DFT results

Q: What does optB88-vdW give for La2CoGe2 [C2/m, monoclinic]?
A: The density of electronic states g(E) within roughly 0.4 eV on either side of the Fermi level is 0.843 states/eV per atom.

Task: estimate the DFT-r2SCAN result for a neutral Sn vacancy (12-fold site) in Sr3Pd4Sn7 [P-1] (28-atom cell).
Answer: density of electronic states g(E) within roughly 0.4 eV on either side of the Fermi level 0.436 states/eV per atom

Q: What does DFT-HSE06 give for YRhBi2 [C2/m] (remark: doubtful: the cells may differ in a second way, such as a distortion that only some of them made, so their differences needn't come from the stated change)?
A: The density of electronic states g(E) within roughly 0.4 eV on either side of the Fermi level is 0.555 states/eV per atom.

Q: What does DFT-r2SCAN give for a Pt atom occupying a Ni lattice site (6-fold site) in La7Ni16 [Fmm2, orthorhombic] (1-in-32 replacement)?
A: The density of electronic states g(E) within roughly 0.4 eV on either side of the Fermi level is 0.621 states/eV per atom.

Task: estimate the r2SCAN+D3(BJ) result for Mg substituting for Cu in L12 AuCu3 [Pm-3m] (8.33% Mg).
Answer: density of electronic states g(E) within roughly 0.4 eV on either side of the Fermi level 0.270 states/eV per atom

Task: estimate the DFT-r2SCAN result for Sc4SbP2S [Cmmm, orthorhombic].
Answer: density of electronic states g(E) within roughly 0.4 eV on either side of the Fermi level 0.274 states/eV per atom, arithmetic mean of the Voigt and Reuss shear moduli 62.82 GPa, E_VRH 153.9 GPa, Sc4Sb3S–Sc4P3S mixing energy (Cmmm endmembers as reference) 59.31 meV atom⁻¹, Poisson's ratio (Voigt–Reuss–Hill average) 0.225 and longitudinal acoustic velocity (polycrystalline average) 6.573 km/s

Q: What does DFT-r2SCAN give for a W atom occupying a Fe lattice site in Fe3Pt [Pm-3n, cubic] (1-in-24 replacement)?
A: The density of electronic states g(E) within roughly 0.4 eV on either side of the Fermi level is 0.536 states/eV per atom, the spin polarisation of the electronic states near the Fermi level is -45.10 %, the cell spin magnetic moment is 69.42 μB and the highest spin moment of any atom is 3.102 μB.

Q: What does TM give for Fe6B2Si [Immm, orthorhombic]?
A: The density of electronic states g(E) within roughly 0.4 eV on either side of the Fermi level is 0.809 states/eV per atom, the spin polarisation of the electronic states near the Fermi level is -25.14 % and the highest spin moment of any atom is 1.902 μB.

Q: What does MS-B86bl give for Zn substituting for Cu (site 1 of 3) in AgCu3Al6 [P3m1] (1 in 12)?
A: The density of electronic states g(E) within roughly 0.4 eV on either side of the Fermi level is 0.286 states/eV per atom.

Task: estimate the DFT-PBEsol result for the neutral H interstitial in Y2Pt2Pd4B [I4/mmm, tetragonal] (36-site supercell).
Answer: density of electronic states g(E) within roughly 0.4 eV on either side of the Fermi level 0.381 states/eV per atom

Q: What does DFT-r2SCAN give for Sn substituting for Cu in Au2CuAlTe4 [I-42m] (1 in 4)?
A: The density of electronic states g(E) within roughly 0.4 eV on either side of the Fermi level is 0.451 states/eV per atom.

Q: What does GAM give for an Ag atom occupying a Mg lattice site in MgSc2Ni [P4/mmm, tetragonal] (1-in-8 replacement)?
A: The density of electronic states g(E) within roughly 0.4 eV on either side of the Fermi level is 0.897 states/eV per atom.

Task: estimate the DFT (LDA) result for SrCo2P4 [I4/mmm, tetragonal].
Answer: density of electronic states g(E) within roughly 0.4 eV on either side of the Fermi level 0.548 states/eV per atom

Q: What does DFT-PBEsol give for a Zr atom occupying a Hf lattice site in CaHf2Ir2 [I4/mmm, tetragonal] (1-in-10 replacement)?
A: The density of electronic states g(E) within roughly 0.4 eV on either side of the Fermi level is 0.597 states/eV per atom.

Task: estimate the DFT-r2SCAN result for a neutral Rh vacancy (next to 7 Al and 1 Ti) in TiRh6Al5 [Cmmm] (36-atom cell).
Answer: density of electronic states g(E) within roughly 0.4 eV on either side of the Fermi level 0.344 states/eV per atom

Task: estimate the DFT-PBEsol result for an Al atom occupying a Zn lattice site in ordered Hf0.5Zr0.5Zn2 [F-43m, cubic] (1-in-16 replacement).
Answer: density of electronic states g(E) within roughly 0.4 eV on either side of the Fermi level 0.919 states/eV per atom